Ti3Mo2Zn (space group P4/mmm), (101) surface, 12.0 Å film; GGA-PBEsol (remark: doubtful: the average over energy may be far from the value at the Fermi level itself, and can even change the other way); average DOS within approximately ±0.2 eV of the Fermi level 1.089 states/eV per atom
HfPtNi4 (space group F-43m), Au substituting for Pt, 1 in 4; HSE; ΔE_sub 0.52 eV